Simulation summary

r2SCAN+rVV10 predicts that the reaction RuCp2 → C10H9Ru* + H* (by C-H scission; RuCp2 = bis(cyclopentadienyl)ruthenium) on Ru(0001)-(1×1)-H with H in fcc sites (1.01 nm² cell) has a dTS(C–H) of the bond cleaved in the reaction of 1.63 Å, a minimum possible magnitude of the transition state's imaginary frequency of 681 cm-1 and a ZPE contribution to the energy of the transition state measured from the separated reactants of -0.18 eV.

r2SCAN+rVV10 predicts that the reaction Ru(EtCp)(dmpd) → C14H19Ru* + H* (by C-H scission, on the surface's metal atoms; Ru(EtCp)(dmpd) = (2,4-dimethylpentadienyl)(ethylcyclopentadienyl)ruthenium) on bare c-TaN(100) (distorted) (1.54 nm² cell) (remark: a structure isn't fully relaxed; its electronic state is in doubt; other bonds change too; the ideal slab's distortion is peculiar to this cell) has a dTS(C–H) of the bond cleaved in the reaction of 1.42 Å, a minimum possible magnitude of the transition state's imaginary frequency of 574 cm-1 and a ZPE contribution to the energy of the transition state measured from the separated reactants of -0.23 eV.